Simulation summary

pristine TiN(100), reaction [C4H9S]* + Si2Cl6 → Cl* + [C4H9S]Si(SiCl3)Cl2 at a full inhibitor layer of butanethiol (bound by BuSH → C4H9S* + ½ H2; 5.6 per nm²), less one molecule per cell,, in-plane cell area 1.78 nm², pressure of the gas 10 Pa by transition-state theory on rev-vdW-DF2//r2SCAN+rVV10 (remark: not checked against measurements; the reference layer relaxed to a lower form; with estimated vibrations) → Arrhenius activation energy of the surface reaction starting from the adsorbed state at 400 °C 2.17 eV, log10 of the rate constant from the adsorbed state in s⁻¹ at 400 °C -4.5, base-10 logarithm of the reactive sticking coefficient, 400 °C -19.4
clean (111) surface of copper, reaction HfCp(NMe2)3 → C11H22HfN3* + H* (by C-H scission; HfCp(NMe2)3 = (cyclopentadienyl)tris(dimethylamido)hafnium) at a full inhibitor layer of thiophene (bound by thiophene → C4H3S* + ½ H2; 4.7 per nm²), less one molecule per cell,, in-plane cell area 1.48 nm², pressure of the gas 10 Pa by transition-state theory on rev-vdW-DF2//r2SCAN+rVV10 (remark: not checked against measurements; with estimated vibrations) → Arrhenius activation energy of the surface reaction starting from the adsorbed state at 250 °C 0.81 eV, log10 of the rate constant from the adsorbed state in s⁻¹ at 250 °C 4.9, base-10 logarithm of the reactive sticking coefficient, 250 °C -9.4
a-HfO₂ with a surface OH coverage of 6.7 per nm², reaction O-H* + ZrCl4 → O-ZrCl3* + HCl at a full inhibitor layer of (dimethylamino)trimethylsilane (bound by SiMe3(NMe2) + H* → SiC3H9* + C2H7N; 2.5 per nm²), less one molecule per cell,, in-plane cell area 1.19 nm², pressure of the gas 10 Pa by transition-state theory on rev-vdW-DF2//r2SCAN+rVV10 (remark: not checked against measurements; one patch of a glass that a learned potential made; with estimated vibrations) → Arrhenius activation energy of the surface reaction starting from the adsorbed state at 250 °C 0.72 eV, log10 of the rate constant from the adsorbed state in s⁻¹ at 250 °C 6.2, base-10 logarithm of the reverse rate coefficient in s⁻¹ at 250 °C 9.7, base-10 logarithm of the reactive sticking coefficient, 250 °C 0.0
a-SiO₂ with a surface OH coverage of 4.1 per nm², reaction O-H* + AlHMe2 → O-AlHMe* + CH4 (AlHMe2 = hydridodimethylaluminium) at a full inhibitor layer of (dimethylamino)trimethylsilane (bound by SiMe3(NMe2) + H* → SiC3H9* + C2H7N; 2.8 per nm²), in-plane cell area 1.45 nm², pressure of the gas 10 Pa by transition-state theory on HSE06-D3(BJ)//r2SCAN+rVV10 (remark: not checked against measurements; one patch of a glass that a learned potential made; the slab has a lower form; with estimated vibrations) → Arrhenius activation energy of the surface reaction starting from the adsorbed state at 250 °C 0.90 eV, log10 of the rate constant from the adsorbed state in s⁻¹ at 250 °C 4.6, base-10 logarithm of the reverse rate coefficient in s⁻¹ at 250 °C -8.3, base-10 logarithm of the reactive sticking coefficient, 250 °C -8.6
clean (110) surface of tungsten, reaction Hf(MeCp)2Me2 → C14H19Hf* + H* (by C-H scission; Hf(MeCp)2Me2 = dimethylbis(methylcyclopentadienyl)hafnium) at a full inhibitor layer of acetylacetone (enol) (bound by Hacac → C5H7O2* + ½ H2; 2.7 per nm²), in-plane cell area 1.48 nm², pressure of the gas 10 Pa by transition-state theory on rev-vdW-DF2//r2SCAN+rVV10 (remark: not checked against measurements; with estimated vibrations) → Arrhenius activation energy of the surface reaction starting from the adsorbed state at 250 °C 1.76 eV, log10 of the rate constant from the adsorbed state in s⁻¹ at 250 °C -5.6, base-10 logarithm of the reactive sticking coefficient, 250 °C -19.4
clean (0001) surface of ruthenium, reaction Al(iBu)3 → C12H26Al* + H* (by C-H scission; Al(iBu)3 = triisobutylaluminium) at a full inhibitor layer of aniline (bound by aniline → C6H6N* + ½ H2; 1.9 per nm²), in-plane cell area 1.57 nm², pressure of the gas 10 Pa by transition-state theory on r2SCAN+rVV10 (remark: not checked against measurements; with estimated vibrations) → Arrhenius activation energy of the surface reaction starting from the adsorbed state at 250 °C 1.19 eV, log10(ν / s⁻¹) of the reaction out of the adsorbed state at 250 °C 13.1, log10 of the rate constant from the adsorbed state in s⁻¹ at 250 °C 1.6, base-10 logarithm of the reverse rate coefficient in s⁻¹ at 250 °C 3.8, base-10 logarithm of the reactive sticking coefficient, 250 °C 0.0